Calculated properties

non-polar orthorhombic Hf0.5Zr0.5O2 (space group Pbcn) co-doped with 6.25 cat.% Sc and 3.12 cat.% W, relaxed lattice parameters and positions (zero stress), one Zr15Hf14Sc2WO64 SQS, no configurational averaging by r2SCAN+rVV10 => effective coordination number of W 5.6, mean bond length of W 1.911 Å, effective coordination number of O 2.8, mean bond length of O 2.076 Å
(Y, W) co-doped monoclinic Hf0.5Zr0.5O2 (P21/c) with 6.25% Y and 3.12% W on the cation sites, relaxed lattice parameters and positions (zero stress), one Zr15Hf14Y2WO64 SQS, no configurational averaging by r2SCAN+rVV10 => effective coordination number of W 6.2, mean bond length of W 1.966 Å, effective coordination number of O 3.4, mean bond length of O 2.132 Å